Compound & Symmetry & Case & Functional & Remark & Result \\
\hline
Zr3In & P63/mmc & neutral In-on-Zr antisite (site 2 of 2), 32-atom cell & r2SCAN+D3(BJ)-ATM & doubtful: the average over energy may be far from the value at the Fermi level itself, and can even change the other way & DOS within ~0.4 eV of E$_F$ 0.897 states/eV per atom \\
Ta$_{12}$Cr (10-11) surface & R-3m & film thickness 9.2 Å & HSE06 hybrid DFT & - & DOS within ~0.2 eV of E$_F$ 0.650 states/eV per atom \\
Zr$_2$N$_2$Se (10-11) surface & P6$_3$/mmc & film thickness 12.2 Å & HSE06 hybrid DFT & - & ⟨d$_{NN}$⟩ 2.194 Å; film thickness measured between the outermost atomic centers 11.44 Å; shortest interatomic distance 1.866 Å \\
Fr2ZnTe2 & C2/c & I substituting for Te, 1 in 12 & r2SCAN meta-GGA & - & lattice parameter a 10.86 Å; lattice parameter b 15.70 Å; c-axis lattice parameter 7.298 Å; average bond length at the dopant site (2 nearest neighbors) 3.195 Å; change in average atomic volume 2.022 % \\
Pd$_2$AuAgSn$_4$ & P-3m1 & neutral carbon interstitial defect ($\mathrm{C_{i}}$), pure-element reservoirs, 32-atom supercell & HSE06 hybrid DFT & doubtful: it includes the strain energy of another functional's geometry & defect formation energy 4.06 eV \\
Li$_2$O (0 0 1) surface & P4$_2$/mnm & film thickness 9.2 Å & r2SCAN meta-GGA & - & ionisation energy 5.02 eV \\
CsKLiSb & P21/m & - & HSE06 hybrid DFT & - & mass per unit volume 3.195 g cm⁻³; ⟨d$_{NN}$⟩ 3.191 Å; lattice parameter a 6.550 Å; lattice parameter b 6.382 Å; c-axis lattice parameter 7.744 Å; conventional unit-cell parameter β 105.1 degrees \\
ZnRh2B & P2_1/m & neutral antisite rhodium on the zinc sublattice (Rh_{Zn}), 32-atom host supercell & r2SCAN meta-GGA & - & DOS within ~0.4 eV of E$_F$ 0.429 states/eV per atom \\